| formula | symmetry | functional | spin magnetic moment μS on the titanium atom [μ_B] |
|---|---|---|---|
| B19 PtTi | - | PBE0 | 0.42 |
| Na2OSb2Ti2 | I4/mmm, No. 139 | DFT (r2SCAN) | 0.53 |
| A15 IrTi3 | Pm-3n, No. 223 | DFT (r2SCAN) | 0.34 |
| orthorhombic PdTi martensite | - | revPBE | 0.00 |